At the PET-OMAD-S (machine-learned potential) level, Hf₂TiC₃ in No. 164 shows an elastic constant C44 of 184.7 GPa, a Poisson's ratio (Hill average) of 0.206, a longitudinal speed of sound in a polycrystal of 6.532 km/s, a transverse speed of sound in a polycrystal of 3.973 km/s and an elastic Debye temperature of 579.3 K.
At the DFT-LDA level, Ti₂Ge₂SeS in No. 99 shows an energy of formation of -1.0 eV/atom.
According to DFT-LDA, Mg₂ScPO₂ in No. 139 has a density of states within about 0.2 eV of the Fermi level of 0.019 states/eV per atom.
At the AM05 level, CoCu in No. 156 (-0.5% equibiaxial strain in (0001)) shows a density of states within about 0.2 eV of the Fermi level of 0.828 states/eV per atom, a spin polarisation near the Fermi level of -58.57 % and a largest spin moment on one atom of 1.643 μB.